Calculated properties

## Bi5SbS3Te6, As substituting for Te (AsTe) (site 2 of 6) in a sheet, 1 in 12
PBEsol+D3(BJ) results
calculated widest gap near the Fermi level: 0.630 eV
calculated gap between filled and empty levels: 0.000 eV

## ordered InAs0.875Sb0.125 (P-4m2), Ti substituting for In (TiIn) (next to 3 As and 1 Sb), 1 in 16
HSE06 hybrid DFT results
remark: doubtful
calculated widest gap near the Fermi level: 0.568 eV